Simulation summary

formula; space group; case; method; remark; result
ScCl3 + SiH2I2 → ScCl2I + SiH2ClI (gas-phase ligand exchange); -; -; transition-state theory with Eckart tunneling on PW6B95-D3(BJ)//ωB97X-D3(BJ); not checked against measurements; "log10(k_∞/cm³ molecule⁻¹ s⁻¹) at 100 °C -15.9; log10(k_∞/cm³ molecule⁻¹ s⁻¹) at 200 °C -15.7; log10(k_∞/cm³ molecule⁻¹ s⁻¹) at 300 °C -15.6; log10(k_∞/cm³ molecule⁻¹ s⁻¹) at 400 °C -15.5"
gas-phase reaction RuF(CO)3⁻ → Ru(CO)3 + F⁻; -; -; ωB97M-V//ωB97X-D3(BJ); "not checked against measurements; unsure, as CCSD(T) disagrees"; dissociation energy D_0 3.44 eV
the reaction AlHF2* → AlHF* + F* on Mo(110); -; -; r²SCAN+rVV10//rev-vdW-DF2; the same calculation in rev-vdW-DF2 missed its lab check; transition-state energy referenced to the vapor-phase reactant -2.22 eV
cubic Sc2O3; Ia-3; vacancy of O, in its lowest form at each charge; HSE06; not checked against measurements; "formation energy relative to the unstrained crystal at -1.5% hydrostatic volume strain, defect charge 0 -1 meV; formation energy relative to the unstrained crystal at +1.5% hydrostatic volume strain, defect charge 0 -5 meV; ΔE_f at -2% biaxial strain in the (001) plane, lowest-energy defect orientation, q = 0 -34 meV; ΔE_f at +2% biaxial strain in the (001) plane, lowest-energy defect orientation, q = 0 -29 meV; formation energy at -1% strain under [110] uniaxial stress relative to the unstrained crystal, charge state 0, energetically most favourable orientation -6 meV; formation energy at +1% strain under [110] uniaxial stress relative to the unstrained crystal, charge state 0, energetically most favourable orientation -10 meV"
atomic Cl on the Rh(100) surface; -; 1.7 Cl atoms/nm², most stable site; rev-vdW-DF2; -; "height h of Cl above the top atoms of the bare surface 1.62 Å; nearest Cl–Rh separation 2.52 Å; QTAIM charge of Cl -0.39 e"
N migration (inward) at Al3Ta(110) (Al termination); -; 1.4 N atoms/nm², from its most stable site on the surface to that up to 2.15 Å deep; RPBE + harmonic transition-state theory on rescaled rev-vdW-DF2 geometries and vibrations; "not checked against measurements; a lower route may have been missed"; "log₁₀ k (T = 200 °C, k in s⁻¹) -7.6; log₁₀ k (T = 300 °C, k in s⁻¹) -4.0; log₁₀ k (T = 400 °C, k in s⁻¹) -1.5"
solid Au(C11H20N2)(Me) (C11H20N2 has SMILES CC(C)(C)n1[c-][n+](C(C)(C)C)cc1); -; molecular crystal, space group P21/c, 8 formula units per primitive cell; rev-vdW-DF2; -; "crystal density 1.947 g cm⁻³; lattice parameter along the unique axis 9.910 Å"
gaseous SiHBrI2; -; name: bromodiiodosilane; binary-encounter-Bethe (BEB) theory on Hartree-Fock orbitals with an ωB97M-V threshold; not checked against measurements; "total ionization cross section at an incident electron energy of 70 eV 16.9 Å²; total ionization cross section at an incident electron energy of 100 eV 15.5 Å²; total ionization cross section at an incident electron energy of 200 eV 11.3 Å²; total ionization cross section at an incident electron energy of 500 eV 6.21 Å²; total ionization cross section at an incident electron energy of 1000 eV 3.66 Å²"
the bcc Mo(110) / 3 atomic planes of Ta-terminated rock-salt TaN(111) / fcc Cu(111) junction; -; listed from the bottom up, matched at 10:9:12 surface cells, strained by up to 3.8%, each crystal's close-packed rows turned from the last one's by 0° then 29°; r2SCAN; an idealized interface; "interlayer spacing between the lower Mo and the TaN 2.34 Å; closest Mo-N approach between the lower Mo and the TaN 3.75 Å; closest Mo-Ta approach between the lower Mo and the TaN 2.73 Å"
substitutional chlorine impurity (Cl_O) in low-density (5.24 g cm⁻³) amorphous InGaZnO4; -; mean over sites; r2SCAN; "a learned potential made the glass; not checked against measurements; some of its traps are shallow in r2SCAN, and may ionise in a larger cell"; transition level (+/−) below E_c -0.65 eV
alpha-quartz silica; -; Al replacing Si, charge 0, spin 1/2, about C1 symmetry, nucleus: Si with 4 O at 1.60 to 1.62 Å, 3.56 Å from the atom with the most spin; r²SCAN on HSE06 geometries; "HSE06, which gave the structure, may spread the hole too far; the isotropic part lacks core polarization"; "isotropic ²⁹Si hyperfine parameter A_iso 3.25 MHz; anisotropic part b of the silicon-29 hyperfine interaction (where A∥ = a + 2b) -0.34 MHz"
aqueous cleavage of the B-N bond of B(OH)2-NHBH2 (a cluster model of boron nitride) by H3PO4; -; 3 further explicit waters, etchant at 1 mol/L, associative path; r²SCAN-D4/SMD//B3LYP-D4; "this method missed its lab check; the change with temperature is unreliable"; "log10(k_Eyring/s⁻¹) per bond at 80 °C with 1 mol/L etchant 0.2; log10(k_Eyring/s⁻¹) per bond at 160 °C with 1 mol/L etchant 0.6"
Σ11 (110) twist grain boundary in fcc Cu; -; -; PBEsol + Landauer transport; the same calculation in r2SCAN missed its lab check; "AR 0.220 fΩ m²; mean reflection coefficient for electrons 20.5 %; G/A (Landauer) 0.9333 ×10¹⁵ S/m²"
amorphous Ga2O3; -; "Ga atom (neighbours O at 1.94, 1.96, 1.97, 2.02 and 2.24 Å; H at 1.65 Å; nearest metal Ga at 2.94 Å; 1.65 Å from the defect) at an O vacancy holding one H (charge 0; as H on metal; the missing O was bonded to 3 Ga; nearest metals Ga at 1.7 Å, Ga at 1.8 Å, Ga at 1.9 Å, Ga at 3.3 Å and Ga at 3.3 Å)"; r2SCAN; "not checked against measurements; a learned potential made the glass; this method's Ga and In couplings were 30 to 70% too small in two measured radicals; the isotropic part lacks core polarization; this form is never the stable one in HSE06"; "Ga-69 isotropic HFCC 567 MHz; principal ⁶⁹Ga hyperfine coupling constant of smallest magnitude 548 MHz; intermediate-magnitude principal value of the ⁶⁹Ga hyperfine tensor 549 MHz; ⁶⁹Ga hyperfine tensor eigenvalue of greatest magnitude 605 MHz"
Ta2N; P-31m; Cl migration by the interstitial mechanism, at rest Cl takes a site of N and pushes that atom out; PBEsol on rescaled r²SCAN geometries; "not checked against measurements; the lowest interstitial has a host atom off its site, which may take a high barrier to reach; the small cell strains the saddle, raising its energy; reaching this path from the most stable site may cost more"; "activation energy for migration in the (001) plane neglecting zero-point energy 0.73 eV; E_m in the (001) plane (incl. r2SCAN ZPE) 0.72 eV"
the gas-phase dissociative electron attachment e⁻ + ZnCl2(NCMe) → ZnCl(NCMe)⁻ (as loosely held pieces) + Cl; -; NCMe: acetonitrile; PBE0-D3(BJ)//ωB97X-D3(BJ); not checked against measurements; 0 K thermochemical limit for the reaction 2.37 eV
IrAl; #221; free-standing wire, 0.98 nm across and running along [110],, 24 atoms per repeat, as Al12Ir12, 300 K, current along the wire; PBEsol on rescaled r²SCAN geometries; not checked against measurements; "ballistic conductance 6.83 G₀; area-normalized ballistic conductance 0.697 ×10¹⁵ S/m²; ballistic conductance per area normalized to the bulk value 2.17; conductivity ratio σ/σ_bulk assuming equal, constant relaxation times 1.37"
8-formula-unit SrTiO3 perovskite supercell with 4 Ca substituted for Sr; -; one quasi-random cell, (001) film at -2% biaxial strain, space group P42mc, pseudocubic axes a ≤ b; LDA; "not checked against measurements; the perovskite cell's tilts and polarity may come from its cation order; for one orientation of the dopants; the cell is polar, so this may be a frozen ferroelectric's response; omits the quantum motion that keeps real SrTiO3 non-polar; includes local shifts around the defects"; ionic polarisation using formal charges 36.2 μC cm⁻²
TiOsGe; #46; r2SCAN structure, axes c < a < b; PBEsol; -; "ballistic conductance per unit area across the (001) plane 0.126 ×10¹⁵ S/m²; ballistic conductance per unit area across the (100) plane 0.217 ×10¹⁵ S/m²; ballistic conductance per unit area across the (010) plane 0.111 ×10¹⁵ S/m²; ballistic conductance per unit area across the (110) plane 0.202 ×10¹⁵ S/m²; ballistic conductance per unit area across the (101) plane 0.178 ×10¹⁵ S/m²; ballistic conductance per unit area across the (011) plane 0.129 ×10¹⁵ S/m²"
cation-deficient wurtzite Al0.75Sc0.25N with 2.08% of cation sites vacant to compensate Si on 6.25% of cation sites; -; (0001) film at +3% biaxial strain, one quasi-random Al32Sc12Si3N48 cell, single domain; r2SCAN; not checked against measurements; "piezoelectric constant e31 -0.43 C m⁻²; piezoelectric constant e15 -0.05 C m⁻²; e31,f -2.47 C m⁻²"
an isolated pair of neutral Co and Xe atoms; -; lowest electronic state found, positive if the Xe end is positive; scalar-relativistic r²SCAN; -; "dipole moment at a separation of 0.7 Å -0.84 D; dipole moment at a separation of 0.8 Å 0.33 D; dipole moment at a separation of 0.9 Å 1.15 D; dipole moment at a separation of 1 Å 1.26 D; dipole moment at a separation of 1.1 Å 0.42 D; dipole moment at a separation of 1.2 Å -0.18 D"
a-In–Ga–Zn–O with cation ratio In:Ga:Zn = 4:2:3; -; "Zn atom (with a share of the trapped electrons; neighbours O at 1.98, 2.04 and 2.06 Å; nearest metal In at 2.61 Å; 3.67 Å from the defect) at an O vacancy holding one H (charge -1; as H on metal; the missing O was bonded to 3 In and 1 Zn; nearest metals In at 2.2 Å, In at 2.2 Å, Zn at 2.3 Å, In at 2.3 Å and Ga at 3.2 Å)"; r2SCAN; "such values missed their lab check; a learned potential made the glass; it may ionize in a larger cell; metals trap two of the electrons, and in HSE06 such forms are almost never as stable as charge +1"; "electric quadrupole interaction constant C_Q(⁶⁷Zn) 13.8 MHz; asymmetry parameter of the nuclear quadrupole interaction 0.46"
heavily silicon-doped GaN (P63mc, 6.25% of the nitrogen replaced, 2.7×10²¹ dopant atoms/cm³); -; periodic array of neutral dopants, at the undoped r2SCAN lattice, no spin-orbit coupling; LAK on r²SCAN geometries; "not checked against measurements; the valence band edge is ill-defined"; "calculated mean energy of the minority-spin Si p level in the gap (above the valence band edge) 1.58 eV; calculated bottom of the minority-spin Si p level in the gap (above the valence band edge) 1.26 eV; calculated top of the minority-spin Si p level in the gap (above the valence band edge) 2.11 eV; filling of the minority-spin Si p level in the gap 32 %; share on Si of the minority-spin Si p level in the gap 26 %"
a shorted capacitor of wurtzite Al0.67Sc0.33N (0001) between Ru-ended RuAl(001) electrodes; -; 8 cation planes thick, ordered alloy with zigzag chains of the rarer cation, CsCl-type RuAl strained to fit the film, abrupt single-domain model, planes counted from the interface that the polarization points away from; r²SCAN+rVV10; "not checked against measurements; the electrode is strained by up to 5.5%"; "LDOS at E_F (cation plane 1) 0.043 per eV per cation; LDOS at E_F (cation plane 2) 0.0049 per eV per cation; LDOS at E_F (cation plane 3) 0.00051 per eV per cation; LDOS at E_F (cation plane 4) 0.00010 per eV per cation; LDOS at E_F (cation plane 5) 0.00017 per eV per cation; LDOS at E_F (cation plane 6) 0.00088 per eV per cation"
HCl adsorbed on Ni/Si-terminated NiSi(010) (axes b < a < c); -; -; detailed balance with unit sticking on optB88-vdW//rev-vdW-DF2; the same calculation in rev-vdW-DF2 missed its lab check on binding energies; "log10 of the desorption rate constant in s⁻¹ at 200 °C 11.5; log10 of the desorption rate constant in s⁻¹ at 300 °C 11.8; log10 of the desorption rate constant in s⁻¹ at 400 °C 12.1"
interstitial Al in amorphous SiOCN containing 11% H; -; charge 0, mean over cells' lowest sites; r2SCAN; the glass is a bond-switching model; "atoms-in-molecules (AIM) charge on Al 1.73 e; total magnetisation 1 Bohr magnetons"
gas-phase reaction SiHCl3 + HF → SiHFCl2 + HCl; -; -; CCSD(T)//PBE0-D3(BJ); "not checked against measurements; the barrier from the reactants' complex may be much higher"; enthalpy of activation, ΔH‡, at T = 298 K for a single step, with separated reactants as the zero of enthalpy 119.0 kJ/mol
bare Ru(0001); -; "reaction Ru(cymene)(chd) → C16H21Ru* + H* (by C-H scission; Ru(cymene)(chd) = (1,3-cyclohexadiene)(p-cymene)ruthenium) at a full inhibitor layer of bis(dimethylamino)dimethylsilane (bound by SiMe2(NMe2)2 → SiC6H17N2* + ½ H2; 1.9 per nm²), 1.57 nm² cell"; r²SCAN+rVV10; "an unconfirmed saddle; the inhibitors move aside, over an unknown barrier"; "Bader charge of the reacting Ru atom at the transition state -0.03 e; Bader charge of the reacting C atom at the transition state -0.23 e; Bader charge of the reacting H atom at the transition state -0.07 e"
gas-phase electron-impact dissociative ionization AlCl3(AsH3) + e⁻ → AsH3⁺ + AlCl3 + 2e⁻; -; -; ωB97M-V//ωB97X-D3(BJ); not checked against measurements; 0 K thermochemical limit for the reaction 10.31 eV
SiBCN (amorphous, 8 at% H, model formula Si28B24N54C8H10); -; reaction B-N + H2O → B-OH + H-N of one molecule with one B-N bond, at one 1.44 Å bond picked for a low product, with the attacked B bonded to 2 N and 1 C, and the leaving N to 1 H and 2 B at angles of 104° and 114° to the bond; transition-state theory on r²SCAN+rVV10; "not checked against measurements; the glass is a bond-switching model; this glass's gap and easiest reactions may be those of defects; may be several orders of magnitude too high; no tunnelling or back reaction"; "log₁₀ k (k in s⁻¹, from the reactant complex, 25 °C) -9.1; log10 of the reaction rate per bond in s⁻¹ at 25 °C, in equilibrium with the gas at 1 bar -14.4"
the reaction SiFI3* → SiFI2* + I* on Si-terminated tetragonal WSi2(112); -; -; optB88-vdW//rev-vdW-DF2; "not checked against measurements; the surface itself rearranges"; reaction energy with each species adsorbed separately -1.56 eV
two-atom system of uncharged Zr and Cd in free space; -; lowest electronic state found, classical scattering by the repulsive part of the potential, by centre-of-mass energy; scalar-relativistic Hartree-Fock; not checked against measurements; "σ_MT(E = 100 eV) 5.13 Å²; σ_MT(E = 300 eV) 3.19 Å²; σ_MT(E = 1000 eV) 1.82 Å²; σ_MT(E = 3000 eV) 0.971 Å²"